Calculated properties

Compound & Symmetry & System & Functional & Mean Fermi velocity [×10⁵ m/s] \\
\hline
MgPt5P & P4/mmm & r2SCAN structure & GGA-PBEsol & 5.67 \\